Relaxed structures from a DFT study of interstitial O in Al2SbAs (P-4m2)

They can include metastable forms and reference structures, such as a clean host or a free molecule. Learned potentials proposed many of the starting structures, and made any amorphous part.

A periodic cell (Al24As12OSb12), relaxed in r2SCAN+rVV10 with forces of up to 0.15 eV/Å left:
49
Lattice="-4.1789 -8.3578 -5.9181 4.1789 -8.3578 5.9181 -8.3578 4.1789 5.9181" pbc="T T T"
Al -4.176 -6.755 -3.927
O -4.158 -8.356 -2.93
As -6.357 -6.196 -2.934
Al -5.889 -8.366 -1.783
Al -2.47 -8.354 -1.8
Al -2.087 -12.614 -1.611
Al -2.076 -4.089 -1.569
Al -6.266 -4.167 -1.546
Sb -8.17 -8.359 -0.126
Sb -0.2 -8.346 -0.135
Sb -0.005 -12.777 0.015
Sb -4.173 -12.515 -0.013
Sb -8.368 -4.179 0.041
Sb -4.169 -4.199 0.03
Sb -4.168 -8.348 0.196
Al -0.047 -10.494 1.539
Al -8.313 -6.346 1.55
Al -0.047 -6.205 1.539
Al -4.151 -10.478 1.644
Al -8.335 -2.062 1.606
Al -4.212 -2.099 1.605
Al -4.18 -6.239 1.695
Al 0.011 -1.604 1.979
As -6.268 -10.46 2.92
As -2.066 -10.468 2.992
As -10.339 -6.36 2.969
As -6.29 -6.264 3.006
As -2.066 -6.26 2.991
As -2.163 -2.168 2.977
As -6.281 -2.069 2.993
As -10.362 -1.979 2.997
Al -6.175 -12.547 4.228
Al 1.993 -8.348 4.17
Al -6.274 -8.398 4.316
Al -2.062 -8.36 4.315
Al -6.345 -4.17 4.354
Al -2.108 -4.198 4.356
Al -6.2 0.038 4.361
Sb -4.166 -8.363 5.891
Sb 0.029 -8.37 5.913
Sb -4.223 -4.184 5.916
Sb -8.327 0.246 5.939
Al -4.17 -2.043 7.434
Al -4.185 -6.273 7.488
Al -0.008 -6.257 7.471
As -6.308 -6.274 8.795
As -2.083 -6.286 8.829
As -6.296 -2.079 8.768
Sb -4.192 -4.173 11.568

A periodic cell (Al48As24OSb24, charge -2), relaxed in r2SCAN+rVV10:
97
Lattice="0 8.3578 11.8363 8.3578 -12.5367 0 8.3578 12.5367 0" pbc="T T T"
Sb 4.153 -0.007 0.017
Sb 8.356 -0.007 0.002
Sb 12.562 -0.007 0.014
Sb 8.358 4.197 0.009
Sb 8.357 -8.565 0.127
Sb 8.363 8.562 0.135
Al 8.363 -6.354 1.547
Al 8.364 6.344 1.545
Al 4.213 -2.112 1.6
Al 8.365 -2.107 1.599
Al 12.52 -2.111 1.598
Al 4.208 2.108 1.589
Al 8.362 2.09 1.598
Al 12.516 2.106 1.588
Al 4.185 6.264 1.593
Al 12.544 6.263 1.592
Al 8.365 -10.872 1.832
Al 8.367 10.881 1.833
As 10.443 6.241 2.949
O 8.369 12.533 2.944
As 6.28 -6.253 2.952
As 10.445 -6.251 2.952
As 6.286 -2.082 2.97
As 10.443 -2.08 2.969
As 6.282 2.07 2.961
As 10.439 2.069 2.961
As 2.165 2.175 2.957
As 14.56 2.172 2.954
As 6.282 6.242 2.952
As 6.206 10.36 2.963
As 10.524 10.361 2.961
Al 6.712 12.536 4.06
Al 10.011 12.539 4.06
Al 6.269 -4.175 4.321
Al 10.454 -4.173 4.32
Al 2.111 4.214 4.33
Al 6.273 4.159 4.313
Al 10.447 4.159 4.312
Al 14.611 4.208 4.328
Al 6.257 8.315 4.326
Al 10.468 8.315 4.323
Al 6.198 -0.003 4.375
Al 10.522 -0.003 4.373
Sb 3.959 0.012 5.779
Sb 12.759 0.012 5.776
Sb 8.361 -4.177 5.923
Sb 8.36 -0.002 5.897
Sb 4.199 4.166 5.931
Sb 8.358 4.174 5.923
Sb 12.52 4.164 5.93
Sb 4.176 8.353 5.935
Sb 8.362 8.362 5.913
Sb 12.544 8.353 5.936
Sb 8.359 16.706 5.911
Sb 8.361 12.534 6.114
Al 4.204 10.527 7.439
Al 12.521 10.526 7.441
Al 8.365 -6.275 7.508
Al 8.362 -2.077 7.51
Al 4.174 2.016 7.474
Al 12.555 2.016 7.473
Al 8.364 2.069 7.51
Al 4.193 6.252 7.512
Al 8.366 6.272 7.509
Al 12.535 6.251 7.511
Al 8.361 10.404 7.585
Al 8.365 14.665 7.584
As 6.239 -2.053 8.833
As 10.483 -2.052 8.834
As 6.27 2.055 8.867
As 10.456 2.052 8.866
As 2.108 6.241 8.867
As 14.619 6.242 8.865
As 6.279 6.262 8.885
As 10.448 6.259 8.888
As 6.246 10.431 8.9
As 10.474 10.429 8.898
As 6.26 14.659 8.909
As 10.468 14.654 8.91
Al 6.275 4.146 10.222
Al 10.449 4.142 10.223
Al 2.133 8.372 10.153
Al 14.585 8.372 10.15
Al 6.274 12.547 10.238
Al 10.445 12.543 10.238
Al 6.341 -0.013 10.285
Al 10.375 -0.013 10.286
Al 6.247 8.347 10.262
Al 10.469 8.346 10.261
Al 6.333 16.727 10.311
Al 10.394 16.726 10.309
Sb 8.357 -4.168 11.625
Sb 8.36 4.144 11.834
Sb 4.193 4.174 11.826
Sb 12.53 4.172 11.826
Sb 4.172 12.543 11.819
Sb 12.543 12.541 11.82

A periodic cell (Al48As24OSb24), relaxed in r2SCAN+rVV10 with forces of up to 0.14 eV/Å left:
97
Lattice="0 8.3578 11.8363 8.3578 -12.5367 0 8.3578 12.5367 0" pbc="T T T"
Sb 8.344 -8.64 0.047
Sb 8.334 -4.267 0.001
Sb 4.125 0.001 0.023
Sb 8.35 8.65 0.062
Al 8.352 -6.419 1.591
Al 4.215 -2.128 1.581
Al 8.355 -2.125 1.593
Al 12.541 -2.081 1.579
Al 4.22 2.141 1.567
Al 8.36 2.125 1.578
Al 12.539 2.087 1.571
Al 4.179 6.283 1.571
Al 12.535 6.253 1.565
Al 8.351 6.409 1.576
Al 8.441 -10.93 1.929
Al 8.441 10.955 1.923
O 8.752 12.549 2.729
As 6.26 -6.295 2.946
As 10.444 -6.23 2.935
As 10.446 -2.076 2.937
As 6.289 2.095 2.941
As 10.442 2.075 2.927
As 10.437 6.222 2.925
As 6.267 6.294 2.94
As 6.281 -2.086 2.957
As 14.582 2.08 2.972
As 2.226 2.285 2.981
As 10.574 10.273 2.989
As 6.228 10.471 2.975
Al 10.111 12.548 4.012
Al 6.257 -4.191 4.297
Al 10.446 -4.153 4.302
Al 6.162 0.009 4.336
Al 10.408 0.004 4.31
Al 10.427 4.145 4.296
Al 6.277 4.186 4.295
Al 14.608 4.162 4.322
Al 10.474 8.252 4.338
Al 6.263 8.375 4.311
Al 14.58 0.01 4.382
Al 2.144 4.284 4.361
Sb 3.938 0.042 5.764
Sb 8.361 -8.364 5.894
Sb 8.35 -4.179 5.886
Sb 8.297 0.011 5.876
Sb 12.476 0.02 5.94
Sb 4.228 4.19 5.943
Sb 8.351 4.182 5.911
Sb 12.505 4.154 5.903
Sb 12.545 8.34 5.928
Sb 4.178 8.354 5.904
Sb 8.356 8.364 5.907
Sb 8.323 12.543 5.975
Al 12.468 10.523 7.4
Al 8.356 -6.271 7.479
Al 8.341 -2.081 7.469
Al 4.165 2.038 7.477
Al 8.343 2.077 7.502
Al 12.513 2.098 7.546
Al 12.5 6.24 7.49
Al 4.218 6.274 7.514
Al 8.343 6.278 7.51
Al 8.339 10.441 7.531
Al 4.183 10.452 7.49
Al 8.36 14.646 7.531
As 10.444 -2.076 8.817
As 6.202 -2.048 8.754
As 14.596 6.242 8.804
As 2.103 6.256 8.824
As 6.263 2.049 8.86
As 10.407 2.073 8.894
As 6.278 6.274 8.902
As 10.422 6.261 8.877
As 6.247 10.443 8.886
As 10.434 10.449 8.863
As 6.27 14.678 8.883
As 10.443 14.656 8.885
Al 2.124 8.361 10.139
Al 14.481 8.377 10.053
Al 6.28 -0.052 10.235
Al 6.261 4.139 10.212
Al 10.422 4.165 10.242
Al 10.427 8.359 10.227
Al 10.432 12.549 10.219
Al 6.272 12.568 10.207
Al 10.411 -0.041 10.251
Al 2.057 4.217 10.258
Al 14.646 4.228 10.265
Al 6.226 8.363 10.267
Sb 8.265 -4.158 11.511
Sb 4.18 4.165 11.805
Sb 12.525 4.193 11.818
Sb 8.339 8.356 11.831
Sb 12.521 8.359 11.808
Sb 12.527 12.527 11.807
Sb 4.185 12.566 11.791
Sb 8.348 12.621 11.824

A periodic cell (Al48As24OSb24, charge +2), relaxed in r2SCAN+rVV10 with forces of up to 0.11 eV/Å left:
97
Lattice="0 8.3578 11.8363 8.3578 -12.5367 0 8.3578 12.5367 0" pbc="T T T"
Sb 8.354 -0.137 0.022
Sb 4.17 0.007 0.007
Sb 12.53 0.006 0.009
Sb 4.182 4.185 0.029
Sb 8.355 4.156 0.017
Sb 12.505 4.176 0.032
Sb 8.351 8.446 0.007
Sb 8.349 -12.202 0.055
O 8.367 -8.317 1.338
Al 8.347 10.611 1.55
Al 4.158 -2.091 1.58
Al 12.547 -2.094 1.58
Al 8.352 2.029 1.605
Al 4.165 2.082 1.607
Al 12.538 2.077 1.611
Al 4.204 6.29 1.593
Al 8.36 6.304 1.575
Al 12.515 6.286 1.587
Al 8.357 -2.226 1.667
Al 8.353 -10.089 1.774
Al 8.365 -6.655 2.079
As 10.438 6.281 2.95
As 6.276 10.46 2.935
As 10.421 10.46 2.93
As 6.248 -2.14 2.954
As 10.458 -2.139 2.959
As 2.11 2.127 3.011
As 6.257 2.087 2.954
As 10.442 2.084 2.955
As 14.594 2.119 3.009
As 6.28 6.284 2.953
As 6.182 -6.268 3.052
As 10.542 -6.274 3.072
Al 2.059 -0.007 4.302
Al 6.255 -0.012 4.294
Al 10.446 -0.01 4.3
Al 14.636 -0.011 4.31
Al 6.266 4.189 4.305
Al 10.442 4.189 4.304
Al 6.285 8.374 4.309
Al 10.419 8.374 4.307
Al 6.244 -4.172 4.39
Al 10.467 -4.167 4.397
Al 2.138 4.166 4.422
Al 14.575 4.171 4.404
Sb 8.352 -4.177 5.947
Sb 4.153 -0.023 5.883
Sb 8.348 -0.013 5.872
Sb 12.544 -0.024 5.884
Sb 8.354 4.212 5.89
Sb 12.493 4.226 5.95
Sb 16.708 4.195 5.947
Sb 4.22 8.36 5.943
Sb 8.351 8.366 5.929
Sb 12.488 8.353 5.939
Sb 8.349 12.535 5.921
Sb 4.222 4.227 5.964
Al 4.109 2.085 7.443
Al 8.36 2.096 7.417
Al 12.615 2.09 7.435
Al 8.353 -6.255 7.549
Al 8.36 -2.064 7.495
Al 8.357 6.274 7.518
Al 12.489 10.448 7.506
Al 4.222 10.452 7.51
Al 8.351 10.452 7.52
Al 8.355 14.621 7.514
Al 4.189 6.295 7.572
Al 12.523 6.292 7.569
As 6.223 2.113 8.739
As 10.5 2.131 8.724
As 6.255 -2.09 8.834
As 10.457 -2.091 8.838
As 2.077 6.308 8.911
As 6.292 6.253 8.914
As 10.419 6.254 8.912
As 14.628 6.312 8.913
As 6.28 10.444 8.908
As 10.423 10.442 8.902
As 6.276 14.635 8.884
As 10.433 14.631 8.879
Al 6.025 0.031 10.068
Al 10.67 0.048 10.052
Al 6.237 4.123 10.207
Al 10.471 4.124 10.205
Al 2.073 4.194 10.234
Al 14.631 4.199 10.238
Al 6.273 12.542 10.242
Al 10.427 12.537 10.236
Al 6.265 8.345 10.26
Al 10.442 8.344 10.257
Al 2.065 8.405 10.276
Al 14.635 8.408 10.278
Sb 8.342 0.673 11.165
Sb 8.357 3.723 11.805
Sb 4.169 4.18 11.823
Sb 12.533 4.18 11.825

A periodic cell (Al48As24OSb24, charge -1, atomic moments summing to 0.5 μB), relaxed in r2SCAN+rVV10 with forces of up to 0.15 eV/Å left:
97
Lattice="0 8.3578 11.8363 8.3578 -12.5367 0 8.3578 12.5367 0" pbc="T T T"
Sb 4.134 0.003 0.019
Sb 8.35 -8.613 0.082
Sb 8.358 8.629 0.089
Al 8.36 -6.388 1.563
Al 4.223 -2.126 1.58
Al 8.362 -2.113 1.586
Al 12.551 -2.079 1.578
Al 4.223 2.141 1.569
Al 8.365 2.119 1.57
Al 12.55 2.092 1.571
Al 4.188 6.285 1.569
Al 12.544 6.257 1.564
Al 8.359 6.392 1.552
Al 8.451 -10.932 1.881
Al 8.45 10.953 1.882
O 8.75 12.548 2.717
As 6.271 -6.286 2.94
As 10.451 -6.222 2.931
As 10.454 -2.069 2.936
As 6.295 2.093 2.942
As 10.448 2.077 2.925
As 10.445 6.223 2.922
As 6.277 6.288 2.937
As 6.29 -2.084 2.958
As 14.596 2.082 2.965
As 2.227 2.277 2.976
As 10.581 10.281 2.982
As 6.239 10.47 2.971
Al 10.108 12.551 3.997
Al 6.268 -4.19 4.297
Al 10.455 -4.15 4.3
Al 6.167 0.009 4.341
Al 10.415 0.008 4.311
Al 6.278 4.186 4.292
Al 10.438 4.15 4.291
Al 14.62 4.164 4.31
Al 2.143 4.283 4.345
Al 10.488 8.259 4.33
Al 6.272 8.376 4.303
Al 14.592 0.011 4.368
Sb 3.94 0.037 5.765
Sb 8.368 -8.358 5.892
Sb 8.36 -4.174 5.891
Sb 8.305 0.012 5.883
Sb 12.488 0.026 5.935
Sb 4.224 4.189 5.935
Sb 8.357 4.183 5.906
Sb 12.517 4.158 5.897
Sb 12.557 8.343 5.931
Sb 4.186 8.361 5.906
Sb 8.368 8.366 5.901
Sb 8.33 12.547 5.971
Al 12.487 10.529 7.402
Al 8.364 -6.269 7.48
Al 8.347 -2.078 7.476
Al 4.167 2.038 7.468
Al 8.35 2.084 7.498
Al 12.521 2.102 7.54
Al 12.516 6.24 7.487
Al 4.214 6.272 7.506
Al 8.353 6.28 7.499
Al 8.35 10.445 7.52
Al 4.183 10.461 7.488
Al 8.364 14.646 7.522
As 10.45 -2.069 8.828
As 6.213 -2.043 8.772
As 14.606 6.239 8.812
As 2.109 6.253 8.832
As 6.266 2.057 8.855
As 10.417 2.078 8.893
As 6.282 6.276 8.891
As 10.434 6.265 8.871
As 6.255 10.444 8.879
As 10.446 10.45 8.86
As 6.276 14.676 8.882
As 10.448 14.655 8.883
Al 2.121 8.361 10.142
Al 14.509 8.377 10.059
Al 6.309 -0.031 10.245
Al 6.269 4.148 10.206
Al 10.431 4.173 10.237
Al 10.435 8.364 10.224
Al 10.439 12.549 10.216
Al 6.277 12.566 10.204
Al 10.398 -0.026 10.264
Al 2.046 4.207 10.267
Al 14.671 4.218 10.274
Al 6.234 8.364 10.26
Sb 8.279 -4.168 11.524
Sb 8.342 4.118 11.833
Sb 4.185 4.167 11.8
Sb 12.536 4.195 11.814
Sb 8.345 8.357 11.829
Sb 12.533 8.362 11.804
Sb 12.538 12.531 11.803
Sb 4.187 12.566 11.79
Sb 8.354 12.604 11.823

A periodic cell (Al48As24OSb24, charge +1, atomic moments summing to 0.5 μB), relaxed in r2SCAN+rVV10:
97
Lattice="0 8.3578 11.8363 8.3578 -12.5367 0 8.3578 12.5367 0" pbc="T T T"
Sb 8.353 -12.198 0.048
Sb 8.358 -0.061 0.024
Sb 4.174 0.01 0.011
Sb 12.528 0.005 0.003
Sb 4.181 4.181 0.016
Sb 12.52 4.179 0.019
Sb 8.352 -4.435 0.072
O 8.372 -8.367 1.336
Al 8.354 10.626 1.547
Al 8.355 -2.19 1.609
Al 4.167 -2.09 1.587
Al 12.537 -2.089 1.588
Al 4.171 2.086 1.609
Al 8.361 2.078 1.594
Al 12.538 2.077 1.605
Al 4.187 6.285 1.588
Al 8.367 6.322 1.562
Al 12.539 6.29 1.582
Al 8.356 -10.113 1.789
Al 8.367 -6.615 1.865
As 6.255 -2.107 2.949
As 6.282 6.278 2.932
As 10.446 6.278 2.933
As 6.281 10.471 2.932
As 10.426 10.473 2.934
As 6.226 -6.274 3.005
As 10.502 -6.283 3.022
As 10.45 -2.109 2.955
As 2.118 2.12 3.018
As 6.267 2.098 2.953
As 10.448 2.093 2.96
As 14.59 2.11 3.015
Al 6.252 -4.171 4.338
Al 10.457 -4.171 4.346
Al 2.075 -0.001 4.321
Al 6.258 -0.005 4.295
Al 10.45 -0.007 4.304
Al 14.625 -0.007 4.326
Al 6.271 4.196 4.303
Al 10.448 4.195 4.304
Al 6.293 8.369 4.287
Al 10.422 8.37 4.287
Al 2.139 4.183 4.402
Al 14.585 4.188 4.383
Sb 8.356 -8.346 5.931
Sb 8.352 -4.189 5.912
Sb 4.169 0.008 5.897
Sb 8.349 -0.004 5.883
Sb 12.535 0.003 5.909
Sb 8.358 4.208 5.894
Sb 12.505 4.23 5.944
Sb 4.214 8.335 5.899
Sb 12.497 8.329 5.896
Sb 8.355 8.362 5.915
Sb 8.351 12.542 5.924
Sb 4.219 4.226 5.956
Al 8.362 2.097 7.44
Al 12.485 10.435 7.449
Al 8.356 -6.258 7.528
Al 8.36 -2.085 7.474
Al 4.141 2.097 7.465
Al 12.589 2.115 7.462
Al 8.356 6.277 7.516
Al 4.232 10.428 7.467
Al 8.357 10.449 7.509
Al 8.359 14.63 7.518
Al 4.197 6.294 7.563
Al 12.521 6.292 7.561
As 6.227 -2.137 8.785
As 10.484 -2.14 8.793
As 6.245 2.103 8.789
As 10.482 2.12 8.777
As 2.079 6.307 8.899
As 6.293 6.261 8.917
As 10.419 6.258 8.912
As 14.634 6.302 8.902
As 6.277 10.441 8.885
As 10.44 10.443 8.876
As 6.273 14.636 8.886
As 10.445 14.631 8.878
Al 6.046 -0.039 10.049
Al 10.664 -0.025 10.037
Al 6.282 4.139 10.249
Al 2.084 4.197 10.227
Al 14.627 4.198 10.239
Al 6.273 12.537 10.233
Al 10.435 12.534 10.23
Al 10.427 4.142 10.25
Al 2.074 8.396 10.271
Al 6.273 8.357 10.26
Al 10.437 8.356 10.25
Al 14.633 8.396 10.267
Sb 8.352 0.507 11.112
Sb 4.176 4.185 11.82
Sb 12.528 4.181 11.826
Sb 8.354 12.55 11.833
Sb 8.359 16.822 11.83

A periodic cell (Al24As12OSb12, charge +2), relaxed in HSE06 with forces of up to 0.21 eV/Å left:
49
Lattice="-4.1789 -8.3578 -5.9181 4.1789 -8.3578 5.9181 -8.3578 4.1789 5.9181" pbc="T T T"
As -6.209 -6.259 -3.103
As -2.101 -6.329 -2.93
As -2.183 -10.465 -2.825
Al -6.068 -8.316 -1.763
Al -6.218 -4.261 -1.646
Al -2.075 -4.193 -1.608
Al -2.163 -12.566 -1.477
Al -2.126 -8.362 -1.499
Sb -8.408 -7.661 -0.631
Sb -8.325 -4.701 -0.055
Sb 0.005 -12.507 0.011
Sb -4.171 -4.205 -0.01
Sb -4.23 -8.356 0.091
Sb -0.044 -8.357 0.094
Sb -0.032 -4.213 0.058
O -8.34 -8.331 1.369
Al 0.07 -14.633 1.511
Al -4.163 -2.096 1.542
Al -4.173 -6.242 1.633
Al -0.002 -2.092 1.591
Al -4.207 -10.459 1.659
Al -0.028 -10.466 1.652
Al -0.029 -6.278 1.684
Al -8.371 -2.192 1.691
Al -8.339 -6.681 2.146
As -6.244 -2.158 2.944
As -2.101 -2.099 2.943
As -2.125 -10.477 3.009
As 2.09 -10.461 2.959
As -2.127 -6.244 3.035
As 2.057 -6.247 3.042
As -6.242 -10.456 3.062
As -6.166 -6.242 3.136
Al -6.56 0.007 4.136
Al -6.283 -12.629 4.288
Al -2.091 -8.376 4.332
Al 2.115 -8.38 4.319
Al -6.217 -8.387 4.423
Al -2.143 -4.138 4.373
Al -6.286 -4.126 4.463
Sb 0.015 -8.375 5.887
Sb -8.327 4.145 5.906
Sb -4.139 -8.435 5.982
Sb -0.076 -4.158 5.981
Sb -4.192 -3.873 6.014
Al -0.004 -6.295 7.449
Al -4.252 -6.169 7.441
Al -4.183 -1.745 7.739
As -2.145 -6.268 8.741

A periodic cell (Al24As12OSb12, charge +1, net moment 1 μB), relaxed in HSE06 with forces of up to 0.17 eV/Å left:
49
Lattice="-4.1789 -8.3578 -5.9181 4.1789 -8.3578 5.9181 -8.3578 4.1789 5.9181" pbc="T T T"
As -6.24 -6.264 -3.033
As -2.139 -10.472 -2.861
As -2.091 -6.299 -2.938
Al -6.063 -8.395 -1.77
Al -6.28 -4.242 -1.572
Al -2.079 -4.189 -1.605
Al -2.155 -12.548 -1.49
Al -2.108 -8.358 -1.539
Sb -8.383 -7.831 -0.689
Sb 0 -12.517 0.022
Sb -12.521 -4.197 0.011
Sb -4.171 -4.21 -0.007
Sb -0.007 -4.221 0.03
Sb -4.204 -8.37 0.072
Sb -0.035 -8.364 0.077
Sb -8.343 -4.469 0.085
O -8.336 -8.375 1.37
Al 0.04 -14.624 1.56
Al -4.184 -6.256 1.631
Al -8.392 -2.193 1.588
Al -4.176 -2.114 1.561
Al 0.035 -2.112 1.576
Al -4.207 -10.458 1.669
Al -0.031 -10.463 1.656
Al -0.023 -6.279 1.668
Al -8.34 -6.632 1.93
As -6.288 -2.178 2.897
As -2.066 -2.152 2.904
As -2.124 -10.478 3.024
As 2.088 -10.442 2.97
As -2.122 -6.261 3.025
As -6.241 -10.461 3.087
As -6.205 -6.259 3.09
As 2.05 -6.253 3.053
Al -6.517 -0.051 4.119
Al 2.096 -8.375 4.348
Al -6.243 -12.608 4.365
Al -6.217 -8.364 4.42
Al -2.111 -8.373 4.352
Al -2.131 -4.157 4.371
Al -6.288 -4.139 4.417
Sb -0.004 -8.375 5.919
Sb -4.152 -8.349 6.009
Sb -0.063 -4.165 5.99
Sb -4.197 -3.855 5.994
Al -0.016 -6.292 7.491
Al -4.232 -6.113 7.464
Al -4.179 -1.763 7.755
As -2.141 -6.252 8.804

A periodic cell (Al24As12OSb12), relaxed in HSE06 with forces of up to 0.22 eV/Å left:
49
Lattice="-4.1789 -8.3578 -5.9181 4.1789 -8.3578 5.9181 -8.3578 4.1789 5.9181" pbc="T T T"
Al -4.043 -6.724 -3.915
O -3.709 -8.346 -3.175
As -6.284 -6.275 -2.919
Al -2.363 -8.34 -1.866
Al -2.036 -12.703 -1.588
Al -6.273 -4.187 -1.568
Al -2.063 -4.007 -1.557
Al -6.268 -8.363 -1.539
Sb -0.178 -8.359 -0.15
Sb -4.144 -12.544 -0.029
Sb -8.375 -4.175 0.042
Sb -4.171 -4.174 0.016
Sb 0.022 -3.827 0.039
Sb -4.168 -8.34 0.059
Al -0.034 -10.531 1.496
Al -0.033 -6.185 1.482
Al -4.122 -10.454 1.56
Al -8.308 -6.304 1.609
Al -4.16 -6.261 1.621
Al -4.154 -2.083 1.6
Al -8.298 -2.036 1.591
Al 0.142 -1.604 1.982
As -6.224 -10.462 2.88
As -2.056 -10.479 2.948
As -2.047 -6.248 2.931
As -6.243 -6.273 2.985
As -6.237 -2.069 2.975
As -2.088 -2.073 2.982
As -10.267 -6.448 3.065
As -10.263 -1.876 3.053
Al 1.967 -8.365 4.111
Al -6.164 -12.55 4.195
Al -6.245 -8.413 4.289
Al -2.035 -8.355 4.267
Al -6.321 -4.172 4.335
Al -2.063 -4.171 4.301
Al -6.277 0.043 4.315
Sb -8.308 -8.712 5.934
Sb -4.13 -8.365 5.851
Sb 0.038 -8.375 5.887
Sb -4.177 -4.182 5.869
Sb -4.196 0 5.916
Al -4.146 -6.274 7.439
Al 0.056 -6.276 7.464
Al -4.161 -2.105 7.462
As -6.286 -6.271 8.735
As -6.304 -2.104 8.738
As -2.045 -6.291 8.795
Sb -4.217 -4.159 11.496

A periodic cell (Al24As12OSb12, charge -1, net moment 1 μB), relaxed in HSE06 with forces of up to 0.15 eV/Å left:
49
Lattice="-4.1789 -8.3578 -5.9181 4.1789 -8.3578 5.9181 -8.3578 4.1789 5.9181" pbc="T T T"
Al -4.04 -6.738 -4.005
O -3.723 -8.349 -3.2
As -6.273 -6.278 -2.938
Al -2.373 -8.34 -1.896
Al -2 -12.677 -1.572
Al -6.266 -8.362 -1.556
Al -6.267 -4.188 -1.587
Al -2.022 -4.033 -1.553
Sb -0.189 -8.356 -0.134
Sb -4.138 -12.539 -0.029
Sb -4.167 -8.341 0.05
Sb -8.369 -4.178 0.03
Sb -4.16 -4.176 0.001
Sb 0.039 -12.818 0.085
Sb 0.019 -3.893 0.097
Al -0.022 -10.504 1.466
Al -0.019 -6.21 1.46
Al -4.135 -10.448 1.569
Al -8.305 -6.302 1.609
Al -4.156 -6.26 1.618
Al -4.15 -2.085 1.597
Al -8.297 -2.043 1.593
Al 0.145 -1.6 1.905
As -2.052 -10.47 2.937
As -6.23 -10.45 2.905
As -2.04 -6.252 2.928
As -10.278 -6.441 3.044
As -6.235 -6.27 2.987
As -6.231 -2.073 2.976
As -2.077 -2.075 2.969
As -10.277 -1.888 3.028
Al 2.008 -8.365 4.131
Al -6.194 -12.552 4.214
Al -6.286 -8.393 4.326
Al -2.044 -8.355 4.268
Al -6.337 -4.172 4.346
Al -2.061 -4.17 4.297
Al -6.308 0.026 4.344
Sb -4.136 -8.36 5.857
Sb 0.041 -8.374 5.88
Sb -4.177 -4.18 5.873
Sb -4.192 -0.004 5.912
Al -4.154 -6.272 7.458
Al 0.049 -6.278 7.469
Al -4.166 -2.103 7.478
As -6.292 -6.271 8.754
As -2.046 -6.3 8.812
As -6.303 -2.099 8.763
Sb -4.211 -4.169 11.526

A periodic cell (Al24As12OSb12, charge -2), relaxed in HSE06:
49
Lattice="-4.1789 -8.3578 -5.9181 4.1789 -8.3578 5.9181 -8.3578 4.1789 5.9181" pbc="T T T"
Al -4.169 -6.684 -4.075
O -4.159 -8.366 -2.969
As -6.344 -6.197 -2.959
Al -5.827 -8.37 -1.855
Al -2.503 -8.357 -1.859
Al -2.011 -12.584 -1.574
Al -6.277 -4.162 -1.569
Al -1.996 -4.117 -1.536
Sb -8.147 -8.367 -0.152
Sb -0.224 -8.346 -0.111
Sb -4.164 -12.515 -0.018
Sb -8.375 -4.184 0.033
Sb -4.162 -4.197 0.003
Sb -0.011 -12.736 0.133
Sb 0.036 -3.974 0.131
Sb -4.169 -8.348 0.187
Al -0.022 -10.458 1.462
Al -8.317 -6.362 1.542
Al -0.015 -6.241 1.467
Al -8.342 -2.071 1.615
Al -4.217 -2.104 1.599
Al -4.17 -10.477 1.657
Al -4.18 -6.231 1.687
Al 0.02 -1.674 1.843
As 2.039 -10.456 2.911
As -2.154 -2.176 2.95
As -2.051 -10.455 2.966
As -6.28 -10.439 2.957
As -10.348 -6.361 2.958
As -6.283 -6.26 3.006
As -2.048 -6.267 2.967
As -6.275 -2.076 3.001
As -10.381 -1.98 2.988
Al 2.062 -8.346 4.206
Al -6.235 -12.548 4.259
Al -2.079 -8.358 4.313
Al -2.11 -4.202 4.341
Al -6.348 -8.364 4.376
Al -6.377 -4.172 4.379
Al -6.252 0.005 4.426
Sb -4.181 -8.357 5.905
Sb 0.028 -8.367 5.905
Sb -4.222 -4.174 5.923
Al -4.18 -2.02 7.449
Al -4.2 -6.267 7.514
Al -0.027 -6.256 7.485
As -6.296 -2.073 8.804
As -2.092 -6.306 8.864
Sb -4.188 -4.178 11.649

A periodic cell (Al24As12OSb12), relaxed in HSE06 with forces of up to 0.36 eV/Å left:
49
Lattice="-4.1789 -8.3578 -5.9181 4.1789 -8.3578 5.9181 -8.3578 4.1789 5.9181" pbc="T T T"
Al -4.046 -6.734 -4.021
O -3.726 -8.352 -3.233
As -6.26 -6.273 -2.938
Al -2.394 -8.347 -1.943
Al -2.024 -12.685 -1.551
Al -6.237 -8.358 -1.572
Al -6.263 -4.197 -1.573
Al -2.021 -4.028 -1.547
Sb -0.12 -8.351 -0.076
Sb -4.16 -12.542 -0.013
Sb -8.339 -8.365 -0.013
Sb -8.374 -4.18 0.023
Sb -4.152 -4.171 0.006
Sb 0.041 -12.818 0.084
Sb -4.127 -8.338 0.069
Sb 0.05 -3.885 0.077
Al -0.066 -10.552 1.505
Al -0.05 -6.156 1.499
Al -4.143 -10.457 1.583
Al -8.296 -6.304 1.588
Al -4.143 -6.244 1.622
Al -4.133 -2.082 1.594
Al -8.284 -2.043 1.569
Al 0.144 -1.617 1.899
As -6.246 -10.449 2.9
As -2.076 -10.476 2.964
As -6.238 -6.284 2.969
As -2.056 -6.241 2.955
As -6.224 -2.062 2.958
As -2.066 -2.077 2.977
As -10.247 -1.893 3.035
As -10.251 -6.446 3.053
Al 1.985 -8.369 4.132
Al -6.199 -12.552 4.211
Al -6.285 -8.399 4.319
Al -2.046 -8.355 4.281
Al -6.325 -4.171 4.274
Al -2.085 -4.16 4.312
Al -6.273 0.031 4.324
Sb -4.146 -8.354 5.851
Sb 0.034 -8.371 5.888
Sb -4.213 -4.179 5.887
Al -4.166 -6.278 7.458
Al 0.048 -6.282 7.478
Al -4.181 -2.096 7.48
As -6.306 -6.269 8.748
As -2.052 -6.294 8.807
As -6.316 -2.099 8.766
Sb -4.226 -4.178 11.511
